Simulation summary

| Formula | Space group | System | Functional | Remark | Result |
|---|---|---|---|---|---|
| Al2Ga3CuO8 | Imm2 | nitrogen-on-oxygen substitution (next to 2 Al and 2 Ga), 1 in 16 | r²SCAN | - | net spin moment of the cell 1 μB; largest spin moment on one atom 0.405 μB |
| CuIrO4 | I4_1md | neutral oxygen monovacancy (next to 1 Cu and 2 Ir), 24-atom cell | optB86b-vdW+U | - | density of states within about 0.4 eV of the Fermi level 0.587 states/eV per atom |
| stibioclaudetite (SbAsO3) | - | zinc-on-antimony substitution, 1 in 8 | HSE06+D3(BJ) | - | computed widest gap near the Fermi level 3.108 eV; computed gap between filled and empty levels 1.317 eV; net spin moment of the cell 1 μB; largest spin moment on one atom 0.147 μB |
| Cs4CaF5 | I4/m | neutral F vacancy (next to 2 Ca), 30-atom cell, from the pure elements | r²SCAN+SOC | doubtful: it includes the strain energy of another functional's geometry | defect formation energy 7.13 eV |
| Sn2Ag2La | I4/mmm | - | r²SCAN | - | density of states within about 0.2 eV of the Fermi level 0.253 states/eV per atom |
| alpha-cristobalite silicon dioxide | - | cadmium-on-silicon substitution, 1 in 8 | LDA | - | net spin moment of the cell 2 μB; largest spin moment on one atom 0.352 μB |
| EuC2 | I4/mmm | (100) surface, 7.6 Å film | HSE | - | work function 3.80 eV |
| CuIr4(101) surface | I4/m | 9.6 Å film | r²SCAN+SOC | doubtful: it includes the strain energy of another functional's geometry | surface energy 2.94 J/m² |
| Ga8Ru3Y3 | C2/m | - | r²SCAN | - | density of states within about 0.4 eV of the Fermi level 0.489 states/eV per atom |
| Al4Nb7TiC4 | P3m1 | - | LDA | - | density of states within about 0.4 eV of the Fermi level 0.367 states/eV per atom |
| orthorhombic SnPd2 | - | cobalt-on-tin substitution, 1 in 8 | r²SCAN | - | density of states within about 0.4 eV of the Fermi level 0.352 states/eV per atom; spin polarisation near the Fermi level -12.69 %; net spin moment of the cell 2.245 μB; largest spin moment on one atom 2.180 μB |
| Al3Y9SO2 | P-3m1 | - | GGA-PBEsol | - | longitudinal speed of sound in a polycrystal 5.577 km/s; transverse speed of sound in a polycrystal 3.160 km/s; elastic Debye temperature 372.4 K |